Computed values

Calculations on fluorinated monoclinic HfO2(001), with 7.6 bridging F per nm², after adsorbing 0.9 HF per nm² (1.05 nm² cell) with r2SCAN+rVV10 (remark: from a provisional projection; the starting surface has a lower form) yield an average O-Hf back-bond ICOHP before surface modification (bonds that stay intact, surface O that receives 1 added H) of -7.29 eV and a mean ICOHP of the intact O–Hf back bonds after modification, for surface O bonded to 1 added H of -4.77 eV.